Within r2SCAN+rVV10 shifted to the HSE06 gap, PbBi₂Se₄ (R3̄m) is found to have a refractive index n (λ → ∞) of 4.06, a high-frequency dielectric constant ε_∞ of 16.5, an index of refraction at 589 nm of 5.57, a long-wavelength refractive-index anisotropy of 0.122, a birefringence at 589 nm of 1.152 and a photon energy hν at the 1 per micron onset of direct absorption of 1.45 eV. Within r2SCAN+rVV10 shifted to the HSE06 gap, C₄H₁₂F₃FeN₂O₄S (P1̄) is found to have a refractive index n (λ → ∞) of 1.60, a high-frequency dielectric constant ε_∞ of 2.56, an index of refraction at 589 nm of 1.62, a long-wavelength refractive-index anisotropy of 0.026, a birefringence at 589 nm of 0.033 and an Abbe's number of 45.